DFT results

## monoclinic C5Nb6 (C2/m, monoclinic)
r2SCAN results
Drude plasma frequency: 3.7 eV
root-mean-square Fermi velocity: 0.42 ×10⁶ m/s
logarithmic average phonon frequency ω_log: 33 meV
coupling-weighted RMS phonon energy: 46 meV
electron-phonon coupling constant λ times mean square phonon energy: 1100 meV²
phonon energy at which the cumulative electron-phonon coupling λ(ω) reaches half its total: 28 meV

## MnCo2Sn3 (Cmmm)
PBEsol results
plasma energy ħω_p per spin: 1.8 eV
DOS at E_F per spin channel: 0.25 per eV per atom
electron–phonon coupling constant λ for each spin channel: 0.34
transport EPC parameter in each spin channel: 0.31

## Hf3Ge2 (P4/mbm)
r2SCAN results
Drude plasma frequency: 3.4 eV
root-mean-square Fermi velocity: 0.36 ×10⁶ m/s
spin-summed Fermi-level DOS: 0.64 per eV per atom
total e–ph coupling constant: 0.48
electron-phonon coupling parameter for transport: 0.51
energy below which phonons contribute 50% of the transport coupling constant λ_tr: 13 meV

## D023 Al3Hf (I4/mmm, tetragonal)
PBEsol + spin-orbit coupling results
ω_p (E ∥ a): 4.9 eV
plasma energy along the c axis: 3.5 eV

## AsHoPt (P6_3/mmc, hexagonal)
r2SCAN results
Drude plasma frequency: 3.1 eV
root-mean-square Fermi velocity: 0.59 ×10⁶ m/s
spin-summed Fermi-level DOS: 0.21 per eV per atom
total e–ph coupling constant: 0.34
electron-phonon coupling parameter for transport: 0.37
energy below which phonons contribute 50% of the transport coupling constant λ_tr: 9.7 meV

## BaZn3 (Pmmn, orthorhombic)
r2SCAN results
ω_p (E ∥ a): 5.4 eV
Drude plasma frequency along b: 4.8 eV
plasma energy along the c axis: 2.0 eV

## N4TaTi3 (Pm-3m, cubic)
r2SCAN results
Drude plasma frequency: 8.6 eV
root-mean-square Fermi velocity: 0.81 ×10⁶ m/s
logarithmic average phonon frequency ω_log: 24 meV
coupling-weighted RMS phonon energy: 33 meV
electron-phonon coupling constant λ times mean square phonon energy: 1300 meV²
phonon energy at which the cumulative electron-phonon coupling λ(ω) reaches half its total: 22 meV

## Ge2Ir2Sr (I4/mmm, tetragonal)
r2SCAN results
Drude plasma frequency: 4.0 eV
root-mean-square Fermi velocity: 0.71 ×10⁶ m/s
logarithmic average phonon frequency ω_log: 14 meV
coupling-weighted RMS phonon energy: 17 meV
electron-phonon coupling constant λ times mean square phonon energy: 68 meV²
phonon energy at which the cumulative electron-phonon coupling λ(ω) reaches half its total: 13 meV

## Bi4Sc5Te (I4/m, tetragonal)
r2SCAN results
Drude plasma frequency: 3.0 eV
root-mean-square Fermi velocity: 0.56 ×10⁶ m/s
spin-summed Fermi-level DOS: 0.29 per eV per atom
total e–ph coupling constant: 0.16
electron-phonon coupling parameter for transport: 0.20
energy below which phonons contribute 50% of the transport coupling constant λ_tr: 21 meV

## As2CsRu2 (I4/mmm, tetragonal)
r2SCAN results
Drude plasma frequency: 3.0 eV
root-mean-square Fermi velocity: 0.40 ×10⁶ m/s
logarithmic average phonon frequency ω_log: 12 meV
coupling-weighted RMS phonon energy: 19 meV
electron-phonon coupling constant λ times mean square phonon energy: 110 meV²
phonon energy at which the cumulative electron-phonon coupling λ(ω) reaches half its total: 13 meV

## GeMgNi (Pnma, orthorhombic)
r2SCAN results
Drude plasma frequency: 4.6 eV
root-mean-square Fermi velocity: 0.56 ×10⁶ m/s
spin-summed Fermi-level DOS: 0.38 per eV per atom
total e–ph coupling constant: 0.35
electron-phonon coupling parameter for transport: 0.33
energy below which phonons contribute 50% of the transport coupling constant λ_tr: 14 meV

## Pt6TiY (P4/mmm, tetragonal)
PBEsol + spin-orbit coupling results
Drude plasma frequency: 3.2 eV
root-mean-square Fermi velocity: 0.37 ×10⁶ m/s
logarithmic average phonon frequency ω_log: 13 meV
coupling-weighted RMS phonon energy: 16 meV
electron-phonon coupling constant λ times mean square phonon energy: 42 meV²
phonon energy at which the cumulative electron-phonon coupling λ(ω) reaches half its total: 14 meV

## IrLaSi (P2_13, cubic)
r2SCAN results
Drude plasma frequency: 2.5 eV
root-mean-square Fermi velocity: 0.43 ×10⁶ m/s
spin-summed Fermi-level DOS: 0.29 per eV per atom
total e–ph coupling constant: 0.33
electron-phonon coupling parameter for transport: 0.32
energy below which phonons contribute 50% of the transport coupling constant λ_tr: 9.9 meV

## AuMg3Pt2 (P4/mmm, tetragonal)
r2SCAN results
Drude plasma frequency: 6.7 eV
root-mean-square Fermi velocity: 1.08 ×10⁶ m/s
logarithmic average phonon frequency ω_log: 10 meV
coupling-weighted RMS phonon energy: 16 meV
electron-phonon coupling constant λ times mean square phonon energy: 59 meV²
phonon energy at which the cumulative electron-phonon coupling λ(ω) reaches half its total: 8.5 meV

## Nd3Pt2 (R-3, rhombohedral)
r2SCAN results
ω_p (E ∥ a): 2.1 eV
plasma energy along the c axis: 2.1 eV

## NNiZr3 (Cmcm, orthorhombic)
r2SCAN results
ω_p (E ∥ a): 3.7 eV
Drude plasma frequency along b: 3.4 eV
plasma energy along the c axis: 2.8 eV